Computed values

r2SCAN meta-GGA run on cubic ThPd₃ (Pm3̄m, cubic), temperature: 300 finished: relative weight of four-phonon processes in the scattering of heat-conducting phonons at room temperature (r2SCAN Boltzmann transport) = 13.6 %, Λ50 at room temperature (phonon BTE, r2SCAN) = 12.0 nm
r2SCAN meta-GGA run on orthorhombic HfCoSi₃ (Cmmm, orthorhombic), temperature: 300 finished: relative weight of four-phonon processes in the scattering of heat-conducting phonons at room temperature (r2SCAN Boltzmann transport) = 7.0 %, Λ50 at room temperature (phonon BTE, r2SCAN) = 76.1 nm